Simulation summary

Formula, Case, Method, Remark, Initial-state chemical shift of the Zn 1s binding energy from its mean in the defect-free film [eV], Initial-state chemical shift of the Zn 1s XPS binding energy from the same atom's defect-free value [eV]
amorphous InGaZnO4 (cooled at 3 K/ps), "Zn atom (bonded to 3 O; to 4 O without the defect; 1.73 Å from the defect) at an O vacancy (charge 0; the missing O was bonded to 1 In, 1 Ga and 2 Zn; nearest metals Ga at 1.7 Å, Zn at 1.7 Å, In at 2.6 Å, Zn at 2.8 Å and Ga at 3.7 Å)", DFT-r2SCAN, not checked against measurements; a learned potential made the glass; with the core hole its sign may differ, 0.52, 0.56